First-principles data

Within r2SCAN+rVV10, CrFe₃As₃ [Pnma, orthorhombic] is found to have a maximum local moment m_max of 3.03 μ_B, a magnetization of 0.00 T, a magnitude of the spin polarization at the Fermi level of 0.00 % and a ferromagnetic stabilization energy relative to the lowest competing magnetic order of -38 meV per magnetic atom.
Within r2SCAN, an YMnC(103) slab [P4₂/nnm, tetragonal] is found to have a surface energy per unit area of 1.69 J/m2.
Within r2SCAN, AgGa₂ZrO₆ [P2₁/c, monoclinic] is found to have a volume per atom of 12.6 Å3/atom.
B6OS6 [P-3m1] was studied in HSE06, where its calculated lowest direct bandgap equals 4.21 eV.
Within PBEsol, Y₂MgCrC₂N₂ [P6₃/mmc, hexagonal] is found to have a heat of formation of -0.78 eV/atom.
LaFe4Si2 [R-3m] was studied in r2SCAN, where its volume per atom equals 16.0 Å3/atom.
La2Mo2Te5 [P4/mmm] was studied in r2SCAN+rVV10, where its D_calc equals 6.80 g/cc, its formation energy ΔE_cp relative to the most competing phases equals 242 meV atom⁻¹, its cohesive energy per atom equals 4.58 eV/atom and its DOS at E_F equals 0.08 per eV per atom.
Within r2SCAN, Mg₅Rh₆Sb [Immm, orthorhombic] is found to have a D_calc of 7.95 g/cc, a formation energy ΔE_cp relative to the most competing phases of -14 meV atom⁻¹, a cohesive energy per atom of 4.25 eV/atom and a DOS at E_F of 0.30 per eV per atom.